Formula	Case	Theory	Remark	Nearest Hf-Hf distance spanning the vacancy [Å]
O vacancy (V_O) in an MIM stack of amorphous HfO2 with TiN(111) electrodes, 5.2 more O atoms/nm²	within the amorphous HfO2 layer, d = 7.3 Å from the electrode's outermost plane, interface 1, 3 Hf neighbours, 8.6×10¹³ cm^-2	r2SCAN meta-GGA	one site in one model; another charge is nearly as low	3.00
oxygen vacancy in an O-excess (5.6 nm⁻²) stack of monoclinic HfO2(010) between Mo(110) electrodes	4-fold Hf-coordinated site in m-HfO2, 4.3 Å from the electrode's outermost plane at interface 2, 9.4×10¹³ cm⁻²	r2SCAN meta-GGA	one site in one model; only metastable here	3.35